Simulation summary

At the r²SCAN ΔSCF on r²SCAN+rVV10 geometries level, a Hf atom (in Cl3Hf; bonded to 3 Cl, and to 3 O of the surface) of the adsorbed product of the step O-H* + HfCl4 → O-HfCl3* + HCl on hydroxyl-covered monoclinic ZrO2(-111) with a bridging OH density of 4.5 × 10¹⁴ cm⁻² (0.75 nm⁻² coverage) (remark: not checked against measurements; the product may have lower forms; less sure for a transition metal in a compound) shows a Hf 4f7/2 XPS peak shift in binding energy, referenced to Hf with 4 bonded Cl neighbours in HfCl4 vapour of -2.90 eV, a Hf 4f7/2 initial-state shift vs. Hf bound to 4 Cl in HfCl4(g) of -1.66 eV and a screening term in ΔE_B(Hf 4f7/2) relative to Hf bound to 4 Cl in HfCl4(g) of -1.24 eV.

According to r²SCAN ΔSCF on r²SCAN+rVV10 geometries, a Hf atom (bonded to 3 N and 5 C, and to O of the surface) of intact adsorbed HfCp(NMe2)3 on amorphous HfO2 with 6.7 OH per nm² (coverage 0.84 per nm²) (remark: not checked against measurements; one small patch, and a learned potential made the glass; at best metastable, as a reacted form is lower; a bond of the surface opens; less sure for a transition metal in a compound) has a binding-energy shift of the Hf 4f7/2 photoemission line relative to the Hf site bonded to 3 N and 5 C in the gas-phase HfCp(NMe2)3 precursor of 0.17 eV, an initial-state part of the Hf 4f7/2 shift (relative to Hf bonded to 3 N and 5 C in gaseous HfCp(NMe2)3) of 0.99 eV and a final-state (screening) part of the Hf 4f7/2 shift (relative to Hf bonded to 3 N and 5 C in gaseous HfCp(NMe2)3) of -0.82 eV.

At the PBEsol ΔSCF on r²SCAN+rVV10 geometries level, a Hf atom (bonded to 4 F, and to 2 O of the surface) of intact adsorbed HfF4 on α-cristobalite SiO2 (101) with silanol number α_OH = 4.9 nm⁻² (single silanols) (0.61 nm⁻² coverage) (remark: not checked against measurements; less sure for a transition metal in a compound) shows a Hf 4f7/2 XPS peak shift in binding energy, referenced to Hf with 4 bonded F neighbours in HfF4 vapour of -1.63 eV.

At the r²SCAN ΔSCF on r²SCAN+rVV10 geometries level, a Hf atom (in C6H18HfN3; bonded to 3 N, and to 2 Ge of the surface) of the adsorbed product of the step Hf(NMe2)4 → Hf(NMe2)3* + NMe2* on bare Ge(100) p(2×2) surface with tilted dimers (0.78 nm⁻² coverage) (remark: not checked against measurements; the product may have lower forms; less sure, as electrons probably drifted into a level that the hole pulls down; less sure for a transition metal in a compound) shows a XPS chemical shift of Hf 4f7/2 with respect to Hf bonded to 4 N in TDMAHf vapor of 0.51 eV and a final-state (screening) part of the Hf 4f7/2 shift (relative to Hf bonded to 4 N in gaseous Hf(NMe2)4) of -1.96 eV.

According to HSE06 ΔSCF on r²SCAN+rVV10 geometries, a Hf atom (in Cl3Hf; bonded to 3 Cl, and to 4 N of the surface) of the adsorbed product of the step N-H* + HfCl4 → N-HfCl3* + HCl on β-Si3N4(0001) surface with 6.0 NH2 and 6.0 NH groups per nm² (0.67 nm⁻² coverage) (remark: not checked against measurements; the product may have lower forms; less sure, as electrons probably drifted into a level that the hole pulls down; less sure for a transition metal in a compound) has a Hf 4f7/2 XPS peak shift in binding energy, referenced to Hf with 4 bonded Cl neighbours in HfCl4 vapour of -3.90 eV.

According to r²SCAN ΔSCF on r²SCAN+rVV10 geometries, a Hf atom (bonded to 4 Cl, and to P of the surface) of intact adsorbed HfCl4 on bare InP(110) (coverage 0.68 per nm²) (remark: not checked against measurements; less sure, as electrons probably drifted into a level that the hole pulls down; less sure for a transition metal in a compound) has a Hf 4f7/2 XPS peak shift in binding energy, referenced to Hf with 4 bonded Cl neighbours in HfCl4 vapour of -2.42 eV and a screening term in ΔE_B(Hf 4f7/2) relative to Hf bound to 4 Cl in HfCl4(g) of -2.13 eV.

According to HSE06 ΔSCF on r²SCAN+rVV10 geometries, a Hf atom (in Cl3Hf; bonded to 3 Cl, and to Si of the surface) of the adsorbed product of the step Si-H* + HfCl4 → Si-HfCl3* + HCl on H–Si(100)(2×1) with one Si–H bond per dimer atom (0.85 nm⁻² coverage) (remark: not checked against measurements; the product may have lower forms; less sure, as electrons probably drifted into a level that the hole pulls down; less sure for a transition metal in a compound) has a Hf 4f7/2 XPS peak shift in binding energy, referenced to Hf with 4 bonded Cl neighbours in HfCl4 vapour of -2.62 eV.

At the HSE06 ΔSCF on r²SCAN+rVV10 geometries level, a Hf atom (bonded to 4 O, and to O of the surface) of intact adsorbed Hf(OiPr)4 on hydroxyl-terminated α-Al2O3(0001) at a bridging OH coverage of 15.3 nm⁻² (0.73 nm⁻² coverage) (remark: not checked against measurements; less sure for a transition metal in a compound) shows a core-level Hf 4f7/2 binding-energy shift (relative to Hf bonded to 4 O in gaseous Hf(OiPr)4) of -0.48 eV.